Simulation summary

With r²SCAN on HSE06 geometries, we obtain for a Be-for-Ga substitution paired with an As antisite on the Ga site (Be(Ga)–As(Ga)) in zinc blende AsGa (charge 0, spin 1/2, about Cs symmetry, nucleus: As with 1 Be at 2.29 Å, 2 Ga at 2.47 Å and 1 As at 2.54 Å, 4.31 Å from the atom with the most spin) (remark: the isotropic part lacks core polarization; in a test radical the isotropic part was over 25% off the all-electron value) an isotropic part of the ⁷⁵As hyperfine interaction of 90.6 MHz and a ⁷⁵As anisotropic hyperfine constant b (A∥ = a + 2b) of 63.6 MHz.